Calculated properties

β-InSe (P63/mmc, no. 194), aluminum-on-selenium substitution (Al(Se)), 1 of 16 replaced by LDA (remark: doubtful: the moment doesn't fit the electron count, so bands are partly filled on this k-mesh) → net μ_spin per cell 0.560 μ_B, highest spin magnetic moment among all atomic sites 0.192 μ_B
Sc3Zn7Ga2 (C2/m, no. 12) by HSE06 → electronic DOS in a window of about ±0.4 eV centered on the Fermi energy 0.476 states/eV per atom
ordered Ga0.5Al0.5Bi (R3m, no. 160), (11-20)-oriented surface, t_film = 6.7 Å by PET-MAD-S 1.6 (machine-learned potential) → surface energy γ 0.45 J/m^2
Mg3Rh2Zn4 (C2/m, no. 12), (100)-oriented surface, t_film = 8.3 Å by v2-sregTM → computed band-gap energy 0.00 eV
Co2GaGe (Fm-3m, no. 225), (110)-oriented surface, t_film = 4.0 Å by r2SCAN → electronic DOS in a window of about ±0.2 eV centered on the Fermi energy 0.555 states/eV per atom, spin polarization near the Fermi level -48.97 %
Y2Pt3AuAl4 (P-4m2, no. 115), neutral interstitial gold (Au(i)), 30-atom simulation cell, with respect to the elemental phases by PBEsol (remark: doubtful: a label or description may not fit the structure that was computed) → formation enthalpy 1.43 eV
ScCu9In2 (C2/m, no. 12), neutral copper-on-indium antisite (Cu(In)), 36-atom simulation cell, with respect to the elemental phases by LDA (remark: doubtful: it includes the strain energy of another functional's geometry) → formation enthalpy 0.97 eV
TiRuP (P-62m, no. 189), (10-10)-oriented surface, t_film = 5.4 Å by PBEsol → WF 4.07 eV
ordered Zr0.8Ti0.2N (I4/m, no. 87), (110)-oriented surface, t_film = 10.0 Å by PBEsol → electronic DOS in a window of about ±0.2 eV centered on the Fermi energy 0.375 states/eV per atom
Hf2ZrIrAu2Al3 (Amm2), (010) surface, 17.5 Å film by r2SCAN → electronic DOS in a window of about ±0.2 eV centered on the Fermi energy 0.473 states/eV per atom
TlPdF3 (Pm-3m, no. 221), indium-on-thallium substitution (In(Tl)), 1 of 8 replaced by MACE-MPA-0 (machine-learned potential) → substitution energy 0.19 eV
ordered ZrSb0.5P0.5 (P63/mmc, no. 194), (11-20)-oriented surface, t_film = 5.7 Å by BEEF-vdW (remark: doubtful: it includes the strain energy of another functional's geometry) → surface energy γ 1.52 J/m^2